Computed values

formula; symmetry; theory; remark; formation energy per atom [eV atom⁻¹]; expt.
Sc4Ir2Si; R-3m; vdW-DF-cx; doubtful: it includes the strain energy of another functional's geometry; -0.81; -
Hg₃Zn₂Te₅; C2, no. 5; r2SCAN+D3(BJ); -; -0.31; -
SrSi2-type BaSi₂; -; LDA; doubtful: it includes the strain energy of another functional's geometry; -0.45; BaSi2 (Pnma): formation enthalpy -36.6 kcal/mol, or -0.529 eV/atom (298 K)
LaNb2O6; C2/m; HSE; doubtful: it includes the strain energy of another functional's geometry; -2.99; -
V₅Se₂S₂; C2/m, no. 12; RPA@r2SCAN; -; -0.91; -
LaYGeSe; R3m, no. 160; LDA; doubtful: it includes the strain energy of another functional's geometry; -1.43; -
Cs₃RbAu₄O₄; Imm2, no. 44; r²SCAN; -; -0.94; -
YTi₂Co₂; I4/mmm, no. 139; LDA; doubtful: it includes the strain energy of another functional's geometry; -0.34; -